Computed values

| Compound | Case | Theory | Result |
|---|---|---|---|
| initial complex of MoO<sub>2</sub>Cl<sub>2</sub> with Al(CH<sub>3</sub>)<sub>3</sub> on the gas-phase ligand-exchange pathway to MoO<sub>2</sub>(CH<sub>3</sub>)Cl + Al(CH<sub>3</sub>)<sub>2</sub>Cl | singlet | ωB97X-D3(BJ) | d(Al–Cl) for the bond formed by the reaction 3.86 angstrom; MBO(Al–Cl) for the bond formed during the reaction 0.00 |
| vapor-phase conversion of AlH(CH<sub>3</sub>)<sub>2</sub> and SiH<sub>2</sub>Cl<sub>2</sub> into Al(CH<sub>3</sub>)<sub>2</sub>Cl and SiH<sub>3</sub>Cl by exchange of ligands | - | ωB97X-D3(BJ) | interatomic distance R(Al-Cl) of the newly created bond in the first product 2.11 angstrom; MBO of the newly formed Al–Cl bond in product 1 1.14; first product's Hirshfeld charge on aluminum 0.58 e; length of the newly formed Si–H bond in the second product 1.48 angstrom; Mayer bond order of the new Si-H bond in the second product 0.95; partial atomic charge of silicon in the second product (Hirshfeld method) 0.34 e |
| the product complex of the gas-phase ligand exchange TiCpCl3 + AlH3 → TiHCpCl2 + AlH2Cl | singlet | ωB97X-D3(BJ) | d(Al–Cl) for the bond formed by the reaction 2.12 angstrom; MBO(Al–Cl) for the bond formed during the reaction 1.11 |
| gaseous AlCl2(NH2)⁺ | doublet, cation of: amidodichloroaluminium | ωB97X-D3(BJ) | center-to-ligand Al-Cl separation 2.025 angstrom; Al-N internuclear distance 1.959 angstrom; Cl-Al-Cl bond angle 141 degrees; Cl–Al–N interatomic angle 109 degrees |
| reaction intermediate of RhCl(PF3)2 + Al(CH3)3 → Rh(CH3)(PF3)2 + Al(CH3)2Cl (ligand exchange, gas phase) | spin multiplicity 1, containing both the breaking and the forming bonds | ωB97X-D3(BJ) | d(Al–Cl) for the bond formed by the reaction 2.28 angstrom; MBO(Al–Cl) for the bond formed during the reaction 0.61 |
| initial complex of WO<sub>2</sub>Cl<sub>2</sub> with Al(CH<sub>3</sub>)<sub>3</sub> on the gas-phase ligand-exchange pathway to WO<sub>2</sub>(CH<sub>3</sub>)Cl + Al(CH<sub>3</sub>)<sub>2</sub>Cl | singlet | ωB97X-D3(BJ) | d(Al–Cl) for the bond formed by the reaction 3.92 angstrom; MBO(Al–Cl) for the bond formed during the reaction 0.00 |
| product complex of the gas-phase ligand exchange AlCl3 + Al(N(CH3)2)3 → Al(N(CH3)2)Cl2 + Al(N(CH3)2)2Cl | singlet | ωB97X-D3(BJ) | d(Al–Cl) for the bond broken by the reaction 4.36 angstrom; MBO of the Al–Cl bond that breaks in the reaction 0.00; d(Al–N) for the bond broken by the reaction 1.96 angstrom; MBO of the Al–N bond that breaks in the reaction 0.67; d(Al–N) for the bond formed by the reaction 1.92 angstrom; MBO(Al–N) for the bond formed during the reaction 0.72 |
| product complex for the gas-phase ligand-exchange reaction CrO<sub>2</sub>Cl<sub>2</sub> + Al(CH<sub>3</sub>)<sub>3</sub> → CrO<sub>2</sub>(CH<sub>3</sub>)Cl + Al(CH<sub>3</sub>)<sub>2</sub>Cl | singlet | ωB97X-D3(BJ) | d(Al–Cl) for the bond formed by the reaction 2.17 angstrom; MBO(Al–Cl) for the bond formed during the reaction 0.95 |
| gas-phase silyl group transfer between Al(CH<sub>3</sub>)<sub>2</sub>Cl and SiH<sub>2</sub>Cl<sub>2</sub> producing Al(SiHCl<sub>2</sub>)(CH<sub>3</sub>)<sub>2</sub> and HCl | - | ωB97X-D3(BJ) | internuclear separation of the reacting Al–Cl bond in the first reactant 2.11 angstrom; Al-Cl Mayer BO (reacting bond, reactant 1) 1.14; Hirshfeld partial charge on the Al atom of the first reactant 0.58 e; bond distance d(H–Si) (reactant 2, reacting bond) 1.47 angstrom; H-Si Mayer BO (reacting bond, reactant 2) 0.94 |
| ligand-exchange intermediate for NbCl<sub>5</sub>(g) + Al(CH<sub>3</sub>)<sub>3</sub>(g) → Nb(CH<sub>3</sub>)Cl<sub>4</sub>(g) + Al(CH<sub>3</sub>)<sub>2</sub>Cl(g) | singlet, with both the old and the new bonds | ωB97X-D3(BJ) | d(Al–Cl) for the bond formed by the reaction 2.23 angstrom; MBO(Al–Cl) for the bond formed during the reaction 0.63 |
| product complex for the gas-phase ligand-exchange reaction SnCl<sub>2</sub> + Al(CH<sub>3</sub>)<sub>3</sub> → Sn(CH<sub>3</sub>)Cl + Al(CH<sub>3</sub>)<sub>2</sub>Cl | singlet | ωB97X-D3(BJ) | d(Al–Cl) for the bond formed by the reaction 2.29 angstrom; MBO(Al–Cl) for the bond formed during the reaction 0.64 |
| ligand-exchange intermediate for NbCl<sub>5</sub>(g) + Al(C<sub>2</sub>H<sub>5</sub>)<sub>3</sub>(g) → Nb(C<sub>2</sub>H<sub>5</sub>)Cl<sub>4</sub>(g) + Al(C<sub>2</sub>H<sub>5</sub>)<sub>2</sub>Cl(g) | singlet, with both the old and the new bonds | ωB97X-D3(BJ) | d(Al–Cl) for the bond formed by the reaction 2.25 angstrom; MBO(Al–Cl) for the bond formed during the reaction 0.60 |
| the reactant complex of the gas-phase ligand exchange VCl4 + Al(CH3)3 → V(CH3)Cl3 + Al(CH3)2Cl | doublet | ωB97X-D3(BJ) | d(Al–Cl) for the bond formed by the reaction 2.66 angstrom; MBO(Al–Cl) for the bond formed during the reaction 0.21 |
| gaseous AlCl(NH3) | name: amminechloroaluminium | ωB97X-D3(BJ) | Al-Cl internuclear distance 2.209 angstrom; Al-N internuclear distance 2.244 angstrom; Cl–Al–N interatomic angle 84 degrees |
| gaseous AlCl2(NiPr2)⁺ | doublet, cation of: dichloro(diisopropylamido)aluminium | ωB97X-D3(BJ) | center-to-ligand Al-Cl separation 2.044 angstrom; Al-N internuclear distance 1.889 angstrom; Cl-Al-Cl bond angle 131 degrees; smallest angle between Al–Cl and Al–N bonds at the same Al atom 114 degrees; largest Cl–Al–N bond angle 115 degrees |
| product complex for the gas-phase ligand-exchange reaction SnCl<sub>4</sub> + Al(C<sub>2</sub>H<sub>5</sub>)<sub>3</sub> → Sn(C<sub>2</sub>H<sub>5</sub>)Cl<sub>3</sub> + Al(C<sub>2</sub>H<sub>5</sub>)<sub>2</sub>Cl | singlet | ωB97X-D3(BJ) | d(Al–Cl) for the bond formed by the reaction 2.20 angstrom; MBO(Al–Cl) for the bond formed during the reaction 0.82 |
| gaseous AlCl2(OAc) | - | PBE0-D3(BJ) | Al-Cl bond distance, center to ligand 2.082 angstrom; Al-O bond distance, center to ligand 1.872 angstrom; IAO net atomic charge on the central aluminum atom 1.20 e; atoms-in-molecules (AIM) charge of the central Al atom 2.47 e |
| gaseous AlClBr⁺ | singlet, cation of: bromochloroaluminium | ωB97X-D3(BJ) | Al-Cl internuclear distance 1.996 angstrom; Al-Br internuclear distance 2.136 angstrom; Br–Al–Cl interatomic angle 180 degrees |
| the transition state of the gas-phase ligand exchange WCl6 + AlH(CH3)2 → WHCl5 + Al(CH3)2Cl | singlet path | ωB97X-D3(BJ) | incipient Al–Cl bond distance 2.46 angstrom; Mayer's bond order for the nascent aluminum-chlorine bond 0.33 |
| exit-channel complex of the gas-phase WO2Cl2 + AlH3 → WH(O)2Cl + AlH2Cl ligand exchange | spin singlet | ωB97X-D3(BJ) | d(Al–Cl) for the bond formed by the reaction 2.28 angstrom; MBO(Al–Cl) for the bond formed during the reaction 0.66 |
| product complex of the gas-phase ligand exchange GeCl4 + Al(N(CH3)2)3 → GeCl3N(CH3)2 + Al(N(CH3)2)2Cl | singlet | ωB97X-D3(BJ) | d(Al–Cl) for the bond formed by the reaction 2.12 angstrom; MBO(Al–Cl) for the bond formed during the reaction 1.17 |
| ligand-exchange intermediate for TaCl<sub>5</sub>(g) + AlH<sub>3</sub>(g) → TaHCl<sub>4</sub>(g) + AlH<sub>2</sub>Cl(g) | singlet, with both the old and the new bonds | ωB97X-D3(BJ) | d(Al–Cl) for the bond formed by the reaction 2.25 angstrom; MBO(Al–Cl) for the bond formed during the reaction 0.69 |
| product complex of the gas-phase ligand exchange TiCpCl3 + Al(CH3)3 → Ti(CH3)CpCl2 + Al(CH3)2Cl | singlet | ωB97X-D3(BJ) | d(Al–Cl) for the bond formed by the reaction 2.25 angstrom; MBO(Al–Cl) for the bond formed during the reaction 0.66 |
| product complex for the gas-phase ligand-exchange reaction ZnCl<sub>2</sub> + Al(CH<sub>3</sub>)<sub>3</sub> → Zn(CH<sub>3</sub>)Cl + Al(CH<sub>3</sub>)<sub>2</sub>Cl | singlet | ωB97X-D3(BJ) | d(Al–Cl) for the bond formed by the reaction 2.30 angstrom; MBO(Al–Cl) for the bond formed during the reaction 0.60 |
| ligand-exchange intermediate for MoOCl<sub>4</sub>(g) + AlH<sub>3</sub>(g) → MoH(O)Cl<sub>3</sub>(g) + AlH<sub>2</sub>Cl(g) | singlet, with both the old and the new bonds | ωB97X-V | d(Al–Cl) for the bond formed by the reaction 2.20 angstrom; MBO(Al–Cl) for the bond formed during the reaction 0.79 |
| AlCl3 + Al(CH3)3 → Al(CH3)Cl2 + Al(CH3)2Cl (gas-phase ligand exchange) | - | ωB97X-D3(BJ) | internuclear separation of the reacting Al–Cl bond in the first reactant 2.07 angstrom; Al-Cl Mayer BO (reacting bond, reactant 1) 1.27; Hirshfeld partial charge on the Al atom of the first reactant 0.54 e; bond distance d(Al–C) (reactant 2, reacting bond) 1.96 angstrom; Al-C Mayer BO (reacting bond, reactant 2) 1.05; q<sub>Hirshfeld</sub>(Al) in reactant 2 0.59 e |
| the reactant complex of the gas-phase ligand exchange BCl3 + Al(C2H5)3 → BCl2CH2CH3 + Al(C2H5)2Cl | singlet | ωB97X-D3(BJ) | d(Al–Cl) for the bond formed by the reaction 2.73 angstrom; MBO(Al–Cl) for the bond formed during the reaction 0.20 |
| product complex for the gas-phase ligand-exchange reaction ZnCl<sub>2</sub> + Al(C<sub>2</sub>H<sub>5</sub>)<sub>3</sub> → Zn(C<sub>2</sub>H<sub>5</sub>)Cl + Al(C<sub>2</sub>H<sub>5</sub>)<sub>2</sub>Cl | singlet | ωB97X-D3(BJ) | d(Al–Cl) for the bond formed by the reaction 2.28 angstrom; MBO(Al–Cl) for the bond formed during the reaction 0.63 |
| gaseous AlCl(OSiH3) | name: chloro(siloxo)aluminium | ωB97X-D3(BJ) | Al-Cl internuclear distance 2.108 angstrom; Al-O internuclear distance 1.676 angstrom; Cl–Al–O interatomic angle 119 degrees |
| product complex for the gas-phase ligand-exchange reaction InCl<sub>3</sub> + AlH(CH<sub>3</sub>)<sub>2</sub> → InHCl<sub>2</sub> + Al(CH<sub>3</sub>)<sub>2</sub>Cl | singlet | ωB97X-D3(BJ) | d(Al–Cl) for the bond formed by the reaction 2.31 angstrom; MBO(Al–Cl) for the bond formed during the reaction 0.63 |
| AlCl3 + Zn(C2H5)2 → Al(C2H5)Cl2 + Zn(C2H5)Cl (gas-phase ligand exchange) | - | ωB97X-D3(BJ) | internuclear separation of the reacting Al–Cl bond in the first reactant 2.07 angstrom; Al-Cl Mayer BO (reacting bond, reactant 1) 1.27; Hirshfeld partial charge on the Al atom of the first reactant 0.54 e; bond distance d(Zn–C) (reactant 2, reacting bond) 1.96 angstrom; Zn-C Mayer BO (reacting bond, reactant 2) 0.97; q<sub>Hirshfeld</sub>(Zn) in reactant 2 0.48 e |
| gaseous [AlCl2(NEt2)]2 | - | PBE0-D3(BJ) | Al-Cl bond distance, center to ligand 2.110 angstrom; Al-N bond distance, center to ligand 1.944 angstrom; IAO net atomic charge on the central aluminum atom 1.00 e; atoms-in-molecules (AIM) charge of the central Al atom 2.44 e; interatomic distance between the two central atoms 2.723 angstrom |